Calculated properties

| Crystal | Symmetry | System | Functional | Remark | Result |
|---|---|---|---|---|---|
| C | Fd-3m | Nb on C's site, charge -1, 2 unpaired electrons, no free-carrier scattering, 1e20 defects/cm³ | HSE06 (partly with r2SCAN force constants) + T-matrix and Boltzmann transport | the same calculation in r2SCAN missed its lab check on dopants that give free carriers; leaves out scattering by the defect's spin or reorientation; from a small supercell, whose images affect the defect strongly | κph at 300 K for a 20 nm phonon-boundary scattering length 62.0 W m-1 K-1; κph at 300 K for a 100 nm phonon-boundary scattering length 164 W m-1 K-1; κph at 300 K for a 1000 nm phonon-boundary scattering length 308 W m-1 K-1 |
| 4H-silicon carbide | P63mc | vacancy on the Si sublattice, 4H polytype, quasi-cubic (k) Si site, charge +2, no free-carrier scattering, 1e20 defects/cm³ | r2SCAN + T-matrix and Boltzmann transport | this method missed its lab check on dopants that give free carriers; the defect's scattering is probably a little low; the change in the bonds probably reaches beyond the atoms calculated; rough, as its electronic state depends on the k-points; a lower structure may have been missed; this charge state may not be the stable one; sensitive to a small gap between the defect's levels | in-plane (⊥ c) lattice thermal conductivity at 300 K 149 W m-1 K-1; c-axis lattice thermal conductivity κL at 300 K 134 W m-1 K-1 |
| monoclinic hafnium oxide | - | Zr atom occupying a Hf lattice site, neutral, 1e20 defects/cm³, averaged over directions | HSE06 (partly with r2SCAN force constants) + T-matrix and Boltzmann transport | the same calculation in r2SCAN missed its lab check; the host's anharmonic force constants fit less well than usual | κph at 300 K for a 20 nm phonon-boundary scattering length 5.23 W m-1 K-1; κph at 300 K for a 100 nm phonon-boundary scattering length 8.14 W m-1 K-1; κph at 300 K for a 1000 nm phonon-boundary scattering length 11.3 W m-1 K-1 |
| β-gallium oxide | C2/m | Li atom occupying a Ga lattice site, tetrahedral Ga site, charge -2, no free-carrier scattering, averaged over directions | PBEsol (partly with r2SCAN force constants) + T-matrix and Boltzmann transport | the same calculation in r2SCAN missed its lab check on dopants that give free carriers; the defect's scattering is probably a little low; the change in the bonds probably reaches beyond the atoms calculated | phononic thermal conductivity at 300 K with 1 × 10¹⁷ defects per cubic centimeter 17.0 W m-1 K-1; kL (300 K, defect conc. 1e18 cm⁻³) 16.9 W m-1 K-1; lattice thermal conductivity at 300 K for a defect concentration of 1 × 10¹⁹ cm⁻³ 16.7 W m-1 K-1; phonon thermal conductivity at 300 K and a defect density of 1 × 10²⁰ cm⁻³ 15.0 W m-1 K-1; lattice thermal conductivity at 300 K for a defect concentration of 1 × 10²¹ cm⁻³ 9.19 W m-1 K-1 |
| diamond cubic Si | Fd-3m | O on Si's site, charge -1, 1 unpaired electron, O relaxed off the site, like an interstitial beside a vacancy, no free-carrier scattering | HSE06 (partly with r2SCAN force constants) + T-matrix and Boltzmann transport | the same calculation in r2SCAN missed its lab check on dopants that give free carriers; leaves out scattering by the defect's spin or reorientation; rough, as it's largely extrapolated to long waves; from a small supercell, whose images affect the defect strongly | lattice thermal conductivity at 300 K for a defect concentration of 1 × 10²¹ cm⁻³ 22.9 W m-1 K-1 |
| wurtzite AlN | P63mc | Re on Al's site, neutral, 1e20 defects/cm³, averaged over directions | r2SCAN + T-matrix and Boltzmann transport | this method missed its lab check | κph at 300 K for a 20 nm phonon-boundary scattering length 27.1 W m-1 K-1; κph at 300 K for a 100 nm phonon-boundary scattering length 51.0 W m-1 K-1; κph at 300 K for a 1000 nm phonon-boundary scattering length 70.8 W m-1 K-1 |
| B3 aluminum arsenide | - | interstitial Cu atom, charge +1, no free-carrier scattering | r2SCAN + T-matrix and Boltzmann transport | this method missed its lab check on dopants that give free carriers; the defect's scattering is probably a little low | phononic thermal conductivity at 300 K with 1 × 10¹⁷ defects per cubic centimeter 100 W m-1 K-1; kL (300 K, defect conc. 1e18 cm⁻³) 95.7 W m-1 K-1; lattice thermal conductivity at 300 K for a defect concentration of 1 × 10¹⁹ cm⁻³ 73.9 W m-1 K-1; phonon thermal conductivity at 300 K and a defect density of 1 × 10²⁰ cm⁻³ 33.3 W m-1 K-1; lattice thermal conductivity at 300 K for a defect concentration of 1 × 10²¹ cm⁻³ 12.6 W m-1 K-1 |
| c-boron nitride | - | Cu atom occupying a B lattice site, charge -2, no free-carrier scattering, 1e20 defects/cm³ | HSE06 (partly with r2SCAN force constants) + T-matrix and Boltzmann transport | the same calculation in r2SCAN missed its lab check on dopants that give free carriers; the defect's scattering is probably a little low; from a small supercell, whose images affect the defect strongly | lattice thermal conductivity at 300 K with defect scattering from force-constant changes only 494 W m-1 K-1 |
| sapphire (alumina) | - | As atom occupying an O lattice site, charge +5, As relaxed off the site, like an interstitial beside a vacancy, no free-carrier scattering, 1e20 defects/cm³, averaged over directions | r2SCAN + T-matrix and Boltzmann transport | this method missed its lab check on dopants that give free carriers | phonon thermal conductivity at 300 K with the defect's mass mismatch but unchanged force constants 32.9 W m-1 K-1 |
| rock salt magnesium oxide | - | interstitial As atom, charge +3, no free-carrier scattering | r2SCAN + T-matrix and Boltzmann transport | this method missed its lab check on dopants that give free carriers; the defect's scattering is probably a little low | phononic thermal conductivity at 300 K with 1 × 10¹⁷ defects per cubic centimeter 53.7 W m-1 K-1; kL (300 K, defect conc. 1e18 cm⁻³) 53.1 W m-1 K-1; lattice thermal conductivity at 300 K for a defect concentration of 1 × 10¹⁹ cm⁻³ 48.3 W m-1 K-1; phonon thermal conductivity at 300 K and a defect density of 1 × 10²⁰ cm⁻³ 29.2 W m-1 K-1; lattice thermal conductivity at 300 K for a defect concentration of 1 × 10²¹ cm⁻³ 10.7 W m-1 K-1 |
| zinc blende indium phosphide | - | F atom occupying a P lattice site, neutral, F relaxed off the site, like an interstitial beside a vacancy | HSE06 (partly with r2SCAN force constants) + T-matrix and Boltzmann transport | the same calculation in r2SCAN missed its lab check; rough, as an atom is too loosely held to be harmonic | phononic thermal conductivity at 300 K with 1 × 10¹⁷ defects per cubic centimeter 70.3 W m-1 K-1; kL (300 K, defect conc. 1e18 cm⁻³) 61.6 W m-1 K-1; lattice thermal conductivity at 300 K for a defect concentration of 1 × 10¹⁹ cm⁻³ 38.2 W m-1 K-1; phonon thermal conductivity at 300 K and a defect density of 1 × 10²⁰ cm⁻³ 17.0 W m-1 K-1 |
| indium gallium zinc oxide | R3m | Pt atom occupying a Zn lattice site, ordered model, charge +2, 2 unpaired electrons, no free-carrier scattering, 1e20 defects/cm³, averaged over directions | PBEsol (partly with r2SCAN force constants) + T-matrix and Boltzmann transport | the same calculation in r2SCAN missed its lab check on dopants that give free carriers; the defect's scattering is probably a little low; leaves out scattering by the defect's spin or reorientation; the real, disordered material conducts heat much less well | κph at 300 K for a 20 nm phonon-boundary scattering length 4.43 W m-1 K-1; κph at 300 K for a 100 nm phonon-boundary scattering length 6.77 W m-1 K-1; κph at 300 K for a 1000 nm phonon-boundary scattering length 9.91 W m-1 K-1 |
| zinc blende boron phosphide | - | Cl atom occupying a P lattice site, charge +2, no free-carrier scattering, 1e20 defects/cm³ | r2SCAN + T-matrix and Boltzmann transport | this method missed its lab check on dopants that give free carriers | κph at 300 K for a 20 nm phonon-boundary scattering length 27.1 W m-1 K-1; κph at 300 K for a 100 nm phonon-boundary scattering length 59.7 W m-1 K-1; κph at 300 K for a 1000 nm phonon-boundary scattering length 96.5 W m-1 K-1 |
| zinc-blende GeSi | F-43m | W on Ge's site, ordered model, neutral, 2 unpaired electrons, 1e20 defects/cm³ | r2SCAN + T-matrix and Boltzmann transport | this method missed its lab check; leaves out scattering by the defect's spin or reorientation; the real, disordered material conducts heat much less well | κph at 300 K for a 20 nm phonon-boundary scattering length 7.42 W m-1 K-1; κph at 300 K for a 100 nm phonon-boundary scattering length 14.4 W m-1 K-1; κph at 300 K for a 1000 nm phonon-boundary scattering length 23.9 W m-1 K-1 |
| rutile tin dioxide | P42/mnm | Ni atom occupying a Sn lattice site, neutral, 1e20 defects/cm³ | PBEsol (partly with r2SCAN force constants) + T-matrix and Boltzmann transport | the same calculation in r2SCAN missed its lab check | in-plane (⊥ c) lattice thermal conductivity at 300 K 27.8 W m-1 K-1; c-axis lattice thermal conductivity κL at 300 K 38.6 W m-1 K-1 |
| wurtzite BeO | P63mc | F on O's site, charge +1, no free-carrier scattering, 1e20 defects/cm³, averaged over directions | r2SCAN + T-matrix and Boltzmann transport | this method missed its lab check on dopants that give free carriers; the defect's scattering is probably a little low | lattice thermal conductivity at 300 K with defect scattering from force-constant changes only 244 W m-1 K-1 |
| zinc blende gallium arsenide | - | F atom occupying an As lattice site, charge +2, F relaxed off the site, no free-carrier scattering, 1e20 defects/cm³ | PBEsol (partly with r2SCAN force constants) + T-matrix and Boltzmann transport | the same calculation in r2SCAN missed its lab check on dopants that give free carriers; the defect's scattering is probably a little low | κph at 300 K for a 20 nm phonon-boundary scattering length 4.22 W m-1 K-1; κph at 300 K for a 100 nm phonon-boundary scattering length 6.87 W m-1 K-1; κph at 300 K for a 1000 nm phonon-boundary scattering length 10.3 W m-1 K-1 |